Computed values

crystal	symmetry	system	theory	remark	mean electron effective mass [m_e]
C3H3N7O3	P-1	-	HSE06+D3(BJ)	doubtful	7.21
bismuth indate	Pna2$_1$	+0.8% [010] uniaxial strain	DFT-PBEsol	-	0.93
Zn$_2$HgPbSe$_4$	P3m1	-	TASK	-	0.72
Sn$_3$TiS$_8$	R$\bar{3}$m	-	DFT-PBEsol	-	0.58
C$_{34}$H$_{20}$F$_4$O$_2$	P$\bar{1}$	at a pressure of 1.5 GPa	rVV10	doubtful	2.07
Zn$_5$Be$_2$S$_7$	R3m	(0001) biaxial strain, ε = +2%	DFT-PBEsol	-	0.23
SnGeSi6	I-4	+2.4% biaxial strain in the (100) plane	DFT-HSE06	-	0.26
SnS$_2$O$_8$	C2/m	at a pressure of 1 GPa	DFT-HSE06	-	0.71
Ti$_3$Sr$_2$BaO$_9$	P$\bar{3}$m1	+0.8% [11$\bar{2}$0] uniaxial strain	DFT-PBEsol	doubtful: the result may have an error that comes from the set-up or the analysis	0.56
CaSrSi$_4$O$_{10}$	P1	-	DFT-PBEsol	-	0.42
monoclinic benzene (C$_6$H$_6$)	-	at a pressure of 4 GPa	HSE06+D3	-	1.00
HfZrPdS6	P1	-1% biaxial strain in the (010) plane	r2SCAN+D3(BJ)	-	0.56
ZrIn$_2$Br$_6$	R$\bar{3}$	-	HLE17	-	2.33
C$_4$H$_9$N$_7$	P2$_1$/m	at a pressure of 8 GPa	HSE06+D3(BJ)	doubtful	3.53
Al$_7$GaP$_2$As$_6$	Pm	+2% equibiaxial strain in (100), other strain components zero	DFT-PBEsol	-	0.15
AgLi$_2$AsI$_6$	R$\bar{3}$	at a pressure of 4 GPa	DFT-PBEsol	-	0.34
InSb$_3$STe$_5$	Cm	-	DFT-HSE06	-	0.20
Sn5GeN8	R-3m	-	GLLB-SC	-	0.12
Cu$_3$K$_2$RbP$_2$	R$\bar{3}$m	uniaxial strain ∥ [11$\bar{2}$0]: +2.25%, transverse dimensions constant	DFT-PBEsol	doubtful	0.40
CuNCO	Cm	uniaxial strain ∥ [010]: +3.6%, transverse dimensions constant	DFT-r2SCAN	-	1.32
Mo$_4$ZrHfO$_{16}$	C2	(001) biaxial strain, ε = +0.5%	vdW-DF2	-	1.71
SrNiSeO6	P312	-	DFT-PBEsol	-	2.00
NbY$_3$O$_7$	Cmcm	(001) biaxial strain, ε = +0.8%	DFT-HSE06	doubtful	1.44
Zn4HgSeTe4	P1	+1.6% biaxial strain in the (001) plane	DFT-PBEsol	-	0.05
Pb$_2$ScLiO$_6$	R3	-	TASK	-	0.49
SnIn$_2$ZnO$_6$	R3	-	TASK	-	0.24
sodium aluminum hexafluoride	I4/mmm	at a pressure of 5 GPa	DFT-HSE06	-	0.62
InScYN$_3$	Imm2	uniaxial strain ∥ [001]: +1.5%, transverse dimensions constant	MS2	-	0.41
AlHgCsF$_6$	P312	-	DFT-r2SCAN	-	0.86
C$_5$H$_4$N$_2$O$_2$	P2$_1$/m	-	rVV10	doubtful	2.95
Zn$_5$MgS$_6$	C222	-3% [001] uniaxial strain	DFT-PBEsol	-	0.18
ZnSnO2	Imma	-	r2SCAN+rVV10	-	0.27